[LDA] CsCl-type NiAl Σ3 (111)[1-10] symmetric tilt boundary with Co replacing Ni, 3.52 solute atoms per nm² (remark: the functionals differ on the solute's moment): Co impurity moment = 0.00 μ_B